Computed values

[ωB97M-V//ωB97X-D3(BJ)] gas-phase dissociation GaMe2(OMe) → GaMe2 + OCH3 (remark: not checked against measurements): bond dissociation energy (BDE) at 0 K = 4.02 eV
[r²SCAN+rVV10] free-standing (010) slab of monoclinic (P21/c) ZrO2 with 6 cation layers, 2×1 cell, bare (remark: the same calculation in HSE06 missed its lab check; the k-mesh can miss a band edge): IE from the bulk valence band edge (two-face mean) = 8.08 eV
[RPBE on rescaled r²SCAN geometries] Al3Sc (Pm-3m), free-standing 0.61 nm thick (100) film, 3 atomic layers, both faces Al-terminated, with 6 F atoms/nm² adsorbed in an ordered layer on the top face, 300 K, current along [011] (remark: not checked against measurements): ballistic Landauer conductance per width = 5.00 G₀/nm, ballistic conductance per unit area = 0.625 ×10¹⁵ S/m², per-area ballistic conductance ratio (G/A)/(G/A)_bulk = 1.11, CRTA conductivity divided by the bulk value at identical τ = 0.916, ballistic conductance ratio G/G_clean (same crystallographic direction) = 0.874
[transition-state theory on HSE06-D3(BJ)//r²SCAN+rVV10] amorphous Ta2O5 film surface with an areal OH density of 4.7/nm², acetic acid adsorbed, 1.27 nm² cell, gas at 10 Pa (remark: not checked against measurements; one patch of a glass that a learned potential made; the slab has a lower form): log10 of the equilibrium fractional coverage by the intact molecule at 250 °C, ignoring reactions = -0.2
[PBE0-D3(BJ)] gaseous ZnMe(tBu): d_min(Zn-C), central atom to ligand = 1.930 angstrom, longest Zn-C bond length, centre to ligand = 1.963 angstrom, IAO net atomic charge on the central zinc atom = 1.14 e, atoms-in-molecules (AIM) charge of the central Zn atom = 0.80 e
[RPBE//rev-vdW-DF2] AlF* -> Al* + F* on Al/Ni-terminated NiAl (110) (remark: this method puts whole depositions too far uphill): Δ_rE for separately adsorbed species = 1.43 eV
[r²SCAN] w-Al0.67Sc0.33N:(Mg,O) with Mg substituting 2.08% of cations and O substituting 2.08% of anions, stress-free, one quasi-random Al31Sc16MgN47O cell (remark: the same calculation in r2SCAN+rVV10 missed its lab check): k_t^2 = 21.4 %
[transition-state theory on r²SCAN+rVV10] bare (0001) face of cobalt, tetrakis(dimethylamido)hafnium adsorbed on a full inhibitor layer of 3-hexyne (bound by hexyne → C6H9* + ½ H2; 3.4 per nm²), 1.47 nm² cell (remark: not checked against measurements; with estimated vibrations): Arrhenius activation energy E_a,des for desorption of the intact molecule, T = 250 °C = 0.64 eV, log10 of the prefactor of molecular desorption in s⁻¹ at 250 °C = 19.1, lg(k_des/s⁻¹), molecular desorption, T = 150 °C = 11.4, lg(k_des/s⁻¹), molecular desorption, T = 250 °C = 12.9